DFT results

1. GaS3Sc (#156), nanosheet, 1 layer: PBE+D3(BJ) (remark: doubtful) ionization potential 7.02 eV
2. CdHgTe2 (Pmc21), (110) surface, 11.9 Å film: PBEsol+D3(BJ) ionization potential 5.06 eV